- orthorhombic YMoO3 (space group Pnma, No. 62), (121)-oriented surface: r2SCAN+U surface energy 1.59 J/m2
- rhombohedral elemental sulfur (space group R-3, No. 148), (14-50)-oriented surface: r2SCAN+D4 surface energy 0.17 J/m2
- trigonal caesium platinide (space group P-3m1, No. 164), (10-12)-oriented surface: r²SCAN (remark: perhaps lowered by a distortion) surface energy 0.10 J/m2
- orthorhombic V6Fe12Ga5Ge (space group Cmmm, No. 65), (011)-oriented surface: r²SCAN surface energy 2.29 J/m2
- Co6RhPt (space group P4/mmm), (113) surface: r²SCAN surface energy 2.32 J/m2
- hexagonal Hf4FeC3 (space group P63/mmc, No. 194), (10-10)-oriented surface: r²SCAN surface energy 1.89 J/m2
- Pb2AlOsO6 (space group Fm-3m), (110) surface: r²SCAN surface energy 0.95 J/m2
- tetragonal Ac2O2Se (space group I4/mmm, No. 139), (102)-oriented surface: r2SCAN+rVV10 surface energy 0.93 J/m2
- BaSbSeS2 (space group P21/c), (100) surface: r2SCAN+rVV10 surface energy 0.16 J/m2
- rhombohedral BaCdInBi2 (space group R-3m, No. 166), (10-14)-oriented surface: r²SCAN surface energy 0.35 J/m2
- CuAuGa2Al2 (space group R-3m), (01-18) surface: r²SCAN surface energy 1.11 J/m2
- ZrTiCr2As2 (space group Pmc21), (011) surface: r²SCAN surface energy 1.67 J/m2
- tetragonal Zr2TiO6 (space group I41/amd, No. 141), (103)-oriented surface: r²SCAN surface energy 0.88 J/m2
- monoclinic Mg2(BO3)(OH) (space group P21, No. 4), (101)-oriented surface: r2SCAN+rVV10 (remark: perhaps lowered by a distortion) surface energy 0.70 J/m2
- rhombohedral LTP (space group R-3c, No. 167), (10-14)-oriented surface: r²SCAN surface energy 0.80 J/m2
- rhombohedral MnFe2TcO6 (space group R3, No. 146), (01-12)-oriented surface: r2SCAN+U (remark: may be polar) surface energy 1.53 J/m2